DFT results

Crystal, Space group, Case, Theory, Remark, Theoretical band gap [eV], expt.
Hf3TiS8, -, "sheet, +3% biaxial strain in its plane", GW (G₀W₀@PBE), -, 2.7, -
monoclinic C20F18, C2, -, PBEsol+D3(BJ), -, 3.3, -
trigonal Al6Te2Se3S, P3m1, -1% (0001) biaxial strain, HSEsol, -, 1.4, -
zinc-blende ZnS, F-43m, -, GW (G₀W₀@HSE06), -, 3.8, band gap = 3.6 eV (sphalerite)
monoclinic BiLaPb2O6, C2/m, lattice parameters set to Ba2LaBiO6 values, r²SCANh, -, 2.3, -
Rb3CrTe4, I-43m, "-1.5% biaxial strain in the (001) plane, other dimensions held", PBEsol, -, 0.0, -
In6N4PAs, P3m1, at 2 GPa, AM05, -, 0.0, -
rhombohedral NiB4, R-3m, +1.6% (0001) biaxial strain, LDA, -, 0.0, -
orthorhombic ordered Ga0.625Al0.375P, Amm2, -, r2SCAN, -, 1.9, -
BeZnTe2, Pm, Pm order with 58% unlike pairs, HSE06, -, 2.6, -
cubic InSrPbSbO6, F-43m, lattice parameters set to PbSrBiSbO6 values, WC, doubtful: the gap is so narrow that the bands may be crossed or inverted, 0.1, -
hexagonal Bi2SnHf6, P-62m, "P-62m-ordered, unlike-pair fraction 42%", HSE06, -, 0.0, -
tetragonal scheelite VBiO4, -, -, r²SCANh, -, 3.2, -
Sc8Si4TeSe3, R-3m, -, GAM, -, 0.0, -
GaAl3P2As2, Amm2, -, HSE06, -, 1.9, -
tetragonal Sn2MoNb5, P-4m2, -, HSE06, -, 0.0, -
orthorhombic In4B3P7, Imm2, under 3 GPa pressure, HSE06, -, 1.1, -
trigonal AsS, P-3m1, -, evGW@r²SCAN, doubtful, 0.4, "AsS (realgar, P21/c): band gap = 2.5 eV"
cubic TlNaGeF6, F-43m, -, LDA, -, 5.1, -
tetragonal Ti4NbN5, I4/mmm, -, TM, -, 0.0, -
CoNiGe2Si2, R3m, +3% biaxial strain in the (0001) plane, rMS-RPBEl, -, 0.0, -
rhombohedral LaAgO2, R-3m, -, PBEsol, -, 3.0, -
Mn3IrRhSe8, Cm, at 1 GPa, PBEsol, not the ground state, 0.0, -
triclinic C22H12N2O2S, P-1, under 1 GPa pressure, AK13, -, 1.1, -